InAlTe3 (space group Cc) by r²SCAN and r²SCAN+rVV10 => largest linear electro-optic coefficient 17.0 pm/V, max. electro-optic FOM (n³r) 431 pm/V, max. EO figure of merit n³r/ε<sub>r</sub> (ε<sub>r</sub> parallel to the field) 32.7 pm/V
Y2AgP2O (space group C2/m), electrons by r²SCAN + spin-orbit coupling (remark: The undoped crystal's own electrons and holes change the coefficient by 10 μV/K or more up to 10¹⁹ per cm³ at 300 K, up to 10²⁰ at 600 K and up to 10²⁰ at 900 K, and the second set's often at heavier doping and lower temperature too. Those values hang on the gap, and on giving electrons and holes the same relaxation time. r2SCAN usually makes a gap too narrow. HSE06 gives these bands a gap of 0.35 eV) => thermoelectric power (TEP) at 600 K with doping of 1e+18 per cubic centimetre -14 μV K⁻¹, thermoelectric power (TEP) at 600 K with doping of 1e+19 per cubic centimetre -66 μV K⁻¹, thermoelectric power (TEP) at 600 K with doping of 1e+20 per cubic centimetre -136 μV K⁻¹, thermoelectric power (TEP) at 600 K with doping of 1e+21 per cubic centimetre -32 μV K⁻¹
triclinic magnesium titanium oxide MgTi<sub>4</sub>O<sub>8</sub> (space group No. 1) by r²SCAN+U and HSE06 (remark: signs depend on the cell's orientation) => e<sub>21</sub> component of the piezoelectric stress tensor -0.17 C m⁻², e<sub>22</sub> component of the piezoelectric stress tensor -0.16 C m⁻², e<sub>23</sub> component of the piezoelectric stress tensor 0.07 C m⁻², e<sub>24</sub> component of the piezoelectric stress tensor -0.62 C m⁻², e<sub>25</sub> component of the piezoelectric stress tensor -0.23 C m⁻², e<sub>26</sub> component of the piezoelectric stress tensor 0.52 C m⁻²
TeS2 (space group C2) by r²SCAN+rVV10 (remark: without LO-TO splitting) => highest Γ-point phonon frequency 413 cm⁻¹
Ir4Si5 (space group P21/m), at 600 K by r2SCAN meta-GGA => cutoff frequency for 50% of the phonon heat transport 60 cm⁻¹, cutoff frequency for 90% of the phonon heat transport 136 cm⁻¹
tetragonal Tb<sub>4</sub>Na<sub>5</sub>Si<sub>4</sub>O<sub>16</sub>F (space group No. 82) by r2SCAN meta-GGA (remark: signs depend on the cell's orientation) => e<sub>14</sub> component of the piezoelectric stress tensor -0.06 C m⁻², e<sub>15</sub> component of the piezoelectric stress tensor -0.01 C m⁻², e<sub>31</sub> component of the piezoelectric stress tensor -0.26 C m⁻², e<sub>36</sub> component of the piezoelectric stress tensor -0.17 C m⁻²
CsAu2F7 (space group C2/c), holes by r²SCAN + spin-orbit coupling (remark: The holes are so heavy that they may hop rather than move in bands, which the calculation assumes) => thermoelectric power (TEP) at 300 K with doping of 1e+18 per cubic centimetre 719 μV K⁻¹, thermoelectric power (TEP) at 300 K with doping of 1e+19 per cubic centimetre 521 μV K⁻¹, thermoelectric power (TEP) at 300 K with doping of 1e+20 per cubic centimetre 324 μV K⁻¹, thermoelectric power (TEP) at 300 K with doping of 1e+21 per cubic centimetre 134 μV K⁻¹
monoclinic rubidium strontium uranium oxide Rb<sub>3</sub>Sr<sub>2</sub>UO<sub>6</sub> (space group No. 12), at 600 kelvin by r²SCAN+U => intragranular κ<sub>lat</sub> along the a axis (grain size 100 nm) 1.6 W/(m·K), lattice thermal conductivity along the b axis within a single 100 nm grain 1.5 W/(m·K), intragrain lattice thermal conductivity along c for a grain size of 100 nm 1.2 W/(m·K)